DFT results

tetragonal Ta$_{2}$PbBaO$_{6}$ [#123], under biaxial strain of -2% in the (001) plane; WC; electronic DOS in a window of about ±0.2 eV centered on the Fermi energy: 0.321 states/eV per atom